DFT results

With r2SCAN (VASP), we obtain for Te on Se's site at the I2 stacking fault on (0001) in CdSe [P63mc] (charge 0) (remark: not checked against measurements; no larger than its uncertainty) a change in the fault energy per 1% of sites (of the Se sites, estimated for a dilute random solution) of -0.1 mJ/m².